DFT results

PF3 adsorbed on Mo(110) already carrying 3.4 I adatoms per square nanometre (in-plane cell area 1.75 nm²) was studied in rev-vdW-DF2 (remark: this method missed its lab check on clean surfaces; the clean surface's cell may differ in width), where its change in E_ads with respect to the pristine surface (positive = less strongly bound) equals -0.08 eV.

atomic H adsorbed on Ru(0001) precovered with 2.5 CN per nm² (1.59 nm² cell) was studied in optB88-vdW//rev-vdW-DF2 (remark: the same calculation in rev-vdW-DF2 missed its lab check on clean surfaces; the clean surface's cell may differ in width), where its change in E_ads with respect to the pristine surface (positive = less strongly bound) equals 0.04 eV.

Within RPBE//rev-vdW-DF2, the NH3 adsorbate on the Rh(111) slab with a pre-existing adlayer of 1.3 Cp rings/nm² (in-plane cell area 1.57 nm²) (remark: the same calculation in rev-vdW-DF2 missed its lab check on clean surfaces; the clean surface's cell may differ in width) is found to have a change in E_ads with respect to the pristine surface (positive = less strongly bound) of 0.17 eV.